DFT results

Y6RhTe2 (space group P31m, No. 157) by DFT-HSE06 -> density of states within about 0.4 eV of the Fermi energy 0.785 states/eV per atom
WMo3Ru4 (space group P-6m2), (11-20) surface, 4.1 Å film by r²SCAN+SOC -> WF 4.04 eV
Co2AlSi2 (space group P-3m1, No. 164), palladium-on-cobalt substitution (Pd_Co), 1 out of 12 by OFR2 (remark: doubtful: it includes the strain energy of another functional's geometry) -> substitutional energy 0.48 eV
Cd4HgS4Te (space group Imm2) by DFT-PBEsol -> lowest zone-center optical phonon frequency (negative if imaginary) 27.39 1/cm
HfWRuC (space group P-6m2), neutral Ru vacancy (next to 6 Hf and 6 Ru), 32-atom cell, from the pure elements by r²SCAN+SOC -> E_form 2.36 eV
Mg3PdAl3Ge2 (space group P-62m, No. 189) by DFT-PBEsol -> density of states within about 0.2 eV of the Fermi energy 0.190 states/eV per atom, arithmetic mean of the Voigt and Reuss shear moduli 42.69 GPa, Young's modulus (Voigt–Reuss–Hill average) 109.0 GPa, second-order elastic constant C11 141.9 GPa, second-order elastic constant C12 50.05 GPa, second-order elastic constant C13 55.24 GPa
TiRu6Al5 (space group Cmmm), (010) surface, 12.7 Å film by DFT-PBEsol -> calculated E_g 0.00 eV
Hf3Cu (110) surface (space group P4/mmm, No. 123), thickness t = 4.4 Å by r²SCAN+rVV10 -> calculated E_g 0.00 eV